{"compound": "one oxygen atom incorporated on the silicon sublattice of CoSi at 4.4 Å below the Co/Si-terminated (100) face", "system": "O relaxes off the site", "method": "BEEF-vdW on rescaled rev-vdW-DF2 geometries", "remark": "the same calculation in rev-vdW-DF2 missed its lab check on pure metals; the clean slab may be magnetic", "O-for-Si substitutional energy with μ(O) = E(H2O, gas) − E(H2, gas) and μ(Si) = E(solid Si) per atom [eV]": 4.13}
{"compound": "W-for-Ti substitution in amorphous Ti42Si8N50", "system": "mean over sites", "method": "RPBE on r2SCAN geometries", "remark": "not checked against measurements; a learned potential made the glass", "energy of substitution with W and Ti chemical potentials taken from the bulk elements [eV]": 2.58}
{"compound": "Ru(10-10) slab with a single Ge-for-Ru substitution at 0.7 Å depth", "system": "Ge relaxes off the site", "method": "r2SCAN+rVV10 on rescaled rev-vdW-DF2 geometries", "remark": "the same calculation in rev-vdW-DF2 missed its lab check on pure metals", "E_sub (Ge replacing Ru, solid Ge and Ru as references) [eV]": -1.35, "energy of the impurity at this site relative to the same kind of site 4.6 Å deep (negative means more stable here) [eV]": -1.60}
{"compound": "one hydrogen atom incorporated on the silicon sublattice of NiSi at 2.5 Å below the Ni/Si-terminated (111) face", "system": "axes b < a < c, H sits at the side of the vacancy, whose formation is included", "method": "r2SCAN+rVV10 on rescaled rev-vdW-DF2 geometries", "remark": "the same calculation in rev-vdW-DF2 missed its lab check on pure metals", "substitution energy (H taken from gaseous ½ H2, Si returned to solid Si) [eV]": 1.84, "energy of the impurity at this site relative to the same kind of site 4.9 Å deep (negative means more stable here) [eV]": 0.22}
{"compound": "As_Mo defect 1.2 Å beneath the Si-terminated hexagonal MoSi2(10-11) surface", "system": "As relaxes off the site", "method": "RPBE on rescaled rev-vdW-DF2 geometries", "remark": "the same calculation in rev-vdW-DF2 missed its lab check on pure metals; a host atom moved far off its site; metastable, as the impurity lies lower away from the site", "reaction energy of As-for-Mo substitution by AsH3 gas, with 3/2 H2(g) and solid Mo as by-products [eV]": 1.23, "energy of the impurity at this site relative to the same kind of site 4.6 Å deep (negative means more stable here) [eV]": -3.14}
{"compound": "N substituting for one Si atom at a depth of 4.1 Å in Si-terminated NbSi2(10-12)", "system": "N relaxes off the site", "method": "RPBE on rescaled rev-vdW-DF2 geometries", "remark": "the same calculation in rev-vdW-DF2 missed its lab check on pure metals", "reaction energy of N-for-Si substitution by NH3 gas, with 3/2 H2(g) and solid Si as by-products [eV]": 3.45}
{"compound": "one Hf atom filling a single Si vacancy in the top atomic layer of the Si-terminated (111) facet of NiSi2", "method": "rev-vdW-DF2", "remark": "this method missed its lab check on pure metals", "E_sub (Hf replacing Si, solid Hf and Si as references) [eV]": 0.50, "energy of the impurity at this site relative to the same kind of site 4.6 Å deep (negative means more stable here) [eV]": 0.47}
{"compound": "Sb in place of one Mo atom 2.3 Å below the stepped Mo(321) surface", "method": "rev-vdW-DF2", "remark": "this method missed its lab check on pure metals", "reaction energy of Sb-for-Mo substitution by SbH3 gas, with 3/2 H2(g) and solid Mo as by-products [eV]": -0.38, "energy of the impurity at this site relative to the same kind of site 4.0 Å deep (negative means more stable here) [eV]": 0.20}
{"compound": "one germanium atom incorporated on the cobalt sublattice of CoAl at 0.2 Å below the Al/Co-terminated (110) face", "method": "BEEF-vdW on rescaled rev-vdW-DF2 geometries", "remark": "the same calculation in rev-vdW-DF2 missed its lab check on pure metals", "Ge-for-Co substitutional energy E_subst (reference states: pure solid Ge, pure ferromagnetic solid Co) [eV]": 0.25, "energy of the impurity at this site relative to the same kind of site 4.1 Å deep (negative means more stable here) [eV]": -2.50}
{"compound": "B in place of one Al atom 2.8 Å below the Al-terminated RuAl(100) surface", "method": "BEEF-vdW on rescaled rev-vdW-DF2 geometries", "remark": "the same calculation in rev-vdW-DF2 missed its lab check on pure metals", "reaction energy of B-for-Al substitution by BH3 gas, with 3/2 H2(g) and solid Al as by-products [eV]": 1.52, "energy of the impurity at this site relative to the same kind of site 5.8 Å deep (negative means more stable here) [eV]": 0.24}
{"compound": "single Pt_Rh defect on a site 2.2 Å under the stepped (211) surface of Rh", "method": "rev-vdW-DF2", "remark": "this method missed its lab check on pure metals", "E_sub (Pt replacing Rh, solid Pt and Rh as references) [eV]": -0.04, "energy of the impurity at this site relative to the same kind of site 4.5 Å deep (negative means more stable here) [eV]": 0.01}
{"compound": "N in place of one Ti atom 5.1 Å below the Si/Ti-terminated Ti5Si3(0001) surface", "system": "N relaxes off the site", "method": "rev-vdW-DF2", "remark": "this method missed its lab check on pure metals", "reaction energy of N-for-Ti substitution by NH3 gas, with 3/2 H2(g) and solid Ti as by-products [eV]": 0.66}
{"compound": "TiSi(210) slab with one As atom substituted at the Si site 0.7 Å below its Si/Ti-terminated surface", "system": "axes b < c < a", "method": "RPBE on rescaled rev-vdW-DF2 geometries", "remark": "the same calculation in rev-vdW-DF2 missed its lab check on pure metals", "reaction energy of As-for-Si substitution by AsH3 gas, with 3/2 H2(g) and solid Si as by-products [eV]": -0.59, "energy of the impurity at this site relative to the same kind of site 5.0 Å deep (negative means more stable here) [eV]": -0.59}
{"compound": "Hf in place of one Pt atom 4.0 Å below the Si-terminated PtSi(011) surface", "system": "axes b < a < c", "method": "r2SCAN+rVV10 on rescaled rev-vdW-DF2 geometries", "remark": "the same calculation in rev-vdW-DF2 missed its lab check on pure metals", "E_sub (Hf replacing Pt, solid Hf and Pt as references) [eV]": 0.79}
{"compound": "As_Ti defect at a depth of 4.6 Å in Si/Ti-terminated C54-TiSi2(131)", "system": "axes a < b < c", "method": "RPBE on rescaled rev-vdW-DF2 geometries", "remark": "the same calculation in rev-vdW-DF2 missed its lab check on pure metals", "reaction energy of As-for-Ti substitution by AsH3 gas, with 3/2 H2(g) and solid Ti as by-products [eV]": 3.52}
{"compound": "chlorine substituting for a single silicon atom 3.5 Å beneath the nickel-terminated (100) surface of delta-Ni2Si", "system": "axes b < a < c", "method": "rev-vdW-DF2", "remark": "this method missed its lab check on pure metals; the clean slab may be magnetic; metastable, as a structure with a displaced host atom lies lower", "reaction energy for substituting Cl for Si, consuming HCl(g) and yielding ½ H2(g) and Si(s) [eV]": 3.95}
{"compound": "Ta in place of one Si atom 4.5 Å below the Si-terminated CoSi2(111) surface", "method": "rev-vdW-DF2", "remark": "this method missed its lab check on pure metals; the thin clean slab is slightly more stable with its upper planes slid", "E_sub (Ta replacing Si, solid Ta and Si as references) [eV]": 0.53, "energy of the impurity at this site relative to the same kind of site 6.1 Å deep (negative means more stable here) [eV]": 0.02}
{"compound": "Cu(111) slab with a single Ge-for-Cu substitution at 2.1 Å depth", "method": "rev-vdW-DF2", "remark": "this method missed its lab check on pure metals", "E_sub (Ge replacing Cu, solid Ge and Cu as references) [eV]": 0.09, "energy of the impurity at this site relative to the same kind of site 4.1 Å deep (negative means more stable here) [eV]": 0.06}
{"compound": "Cu-for-Ti substitution in amorphous Ti42Si8N50", "system": "mean over sites", "method": "r2SCAN", "remark": "not checked against measurements; a learned potential made the glass", "energy of substitution with Cu and Ti chemical potentials taken from the bulk elements [eV]": 2.69}
{"compound": "one ruthenium atom replacing a host atom in the outermost atomic plane of the stepped (211) face of iridium", "method": "BEEF-vdW on rescaled rev-vdW-DF2 geometries", "remark": "the same calculation in rev-vdW-DF2 missed its lab check on pure metals", "E_sub (Ru replacing Ir, solid Ru and Ir as references) [eV]": 0.13, "energy of the impurity at this site relative to the same kind of site 4.6 Å deep (negative means more stable here) [eV]": 0.29}
{"compound": "Ag in place of one Al atom 5.3 Å below the Al-terminated Al3Ta(110) surface", "method": "rev-vdW-DF2", "remark": "this method missed its lab check on pure metals", "E_sub (Ag replacing Al, solid Ag and Al as references) [eV]": 0.91}
{"compound": "Hf_Ta defect 1.2 Å beneath the Si-terminated (10-12) surface of TaSi2", "method": "RPBE on rescaled rev-vdW-DF2 geometries", "remark": "the same calculation in rev-vdW-DF2 missed its lab check on pure metals", "E_sub (Hf replacing Ta, solid Hf and Ta as references) [eV]": -0.30, "energy of the impurity at this site relative to the same kind of site 4.2 Å deep (negative means more stable here) [eV]": -0.37}
{"compound": "F_Al in the surface plane of γ-TiAl(110) (Al termination)", "system": "indices of the four-atom cell, F relaxes off the site", "method": "rev-vdW-DF2", "remark": "this method missed its lab check on pure metals", "reaction energy for substituting F for Al, consuming HF(g) and yielding ½ H2(g) and Al(s) [eV]": -0.46, "energy of the impurity at this site relative to the same kind of site 5.5 Å deep (negative means more stable here) [eV]": -2.03}
{"compound": "C_Ta in ε-TaN(10-11) (N termination, site depth 3.3 Å)", "system": "C relaxes off the site", "method": "BEEF-vdW on rescaled rev-vdW-DF2 geometries", "remark": "the same calculation in rev-vdW-DF2 missed its lab check on pure metals", "ΔE_sub for C replacing Ta, with μ(C) = E(CH4, gas) − 2 E(H2, gas) and μ(Ta) = E(solid Ta) per atom [eV]": 6.41}
{"compound": "N in place of one Co atom in the top plane of the ferromagnetic Co(0001) surface", "system": "N relaxes off the site", "method": "r2SCAN+rVV10 on rescaled rev-vdW-DF2 geometries", "remark": "the same calculation in rev-vdW-DF2 missed its lab check on pure metals; metastable, as the impurity lies lower away from the site", "substitution energy of N for Co (N referenced to gas-phase NH3 minus 3/2 H2, Co to ferromagnetic bulk Co) [eV]": 2.16, "energy of the impurity at this site relative to the same kind of site 4.0 Å deep (negative means more stable here) [eV]": -0.96}
{"compound": "oxygen replacing one aluminum atom in the outermost layer of the (110) surface of IrAl terminated by aluminum and iridium", "system": "O relaxes off the site", "method": "r2SCAN+rVV10 on rescaled rev-vdW-DF2 geometries", "remark": "the same calculation in rev-vdW-DF2 missed its lab check on pure metals", "O-for-Al substitutional energy with μ(O) = E(H2O, gas) − E(H2, gas) and μ(Al) = E(solid Al) per atom [eV]": 3.51}
{"compound": "Mo substituting for one Sc atom at a depth of 2.6 Å in Sc-terminated ScSi(010)", "system": "axes c < a < b", "method": "r2SCAN+rVV10 on rescaled rev-vdW-DF2 geometries", "remark": "the same calculation in rev-vdW-DF2 missed its lab check on pure metals; run without spin, though it may be magnetic", "E_sub (Mo replacing Sc, solid Mo and Sc as references) [eV]": 1.84}
{"compound": "Pd(100) slab with a single In-for-Pd substitution at 3.9 Å depth", "method": "rev-vdW-DF2", "remark": "this method missed its lab check on pure metals", "reaction energy of In-for-Pd substitution by InH3 gas, with 3/2 H2(g) and solid Pd as by-products [eV]": -4.02}